Computed values

Crystal & Case & Functional & Remark & Result \\
\hline
substitutional C on an O site with added F near the amorphous SiO$_2$/amorphous InGaZnO$_4$ interface & z = 1.7 Å into amorphous InGaZnO$_4$, with z = 0 at interface 1 & r2SCAN meta-GGA & one site in one model; the passivant doesn't stay bonded at the defect; includes a wider rearrangement of the stack; not checked against measurements & binding energy E$_b$ referenced to an isolated F atom, positive for a bound state, with the defect charge unchanged at 0 4.13 eV; binding energy E$_b$ referenced to an isolated F atom, positive for a bound state, with the defect charge unchanged at -1 4.10 eV \\
Si₂N dangling-bond center near the Si(001)–Si$_3$N$_4$ interface after F addition & z = 1.4 Å into amorphous Si$_3$N$_4$, with z = 0 at interface 2 & HSE06 hybrid DFT & one site in one model; the site was built around H, so may be tight; a lower structure may be missing; not checked against measurements & binding energy E$_b$ referenced to an isolated F atom, positive for a bound state, with the defect charge unchanged at 0 2.54 eV; F binding energy with respect to the isolated atom, Fermi energy at the valence-band edge of Si (positive if binding is favourable) 2.22 eV; E$_b$ vs. free F atom (E$_F$ at Si midgap, positive if bound) 1.66 eV; dissociation energy to release a free F atom with the Fermi level at the CBM of Si (positive if bound) 1.10 eV \\
•N≡Si2Ga dangling bond with an added F, near the interface of Si$_3$N$_4$ on polar-face Al$_{0.25}$Ga$_{0.75}$N & 1.3 Å into a-Si$_3$N$_4$ from interface 1, where Si$_3$N$_4$ meets the metal-polar (0001) face of Al$_{0.25}$Ga$_{0.75}$N & HISS & one site in one model; the site was built around H, so may be tight; a lower structure may be missing; the passivant also bonds to other atoms; not checked against measurements & F BE w.r.t. isolated atom (Fermi level at Al$_{0.25}$Ga$_{0.75}$N VB maximum, positive = bound) 0.24 eV \\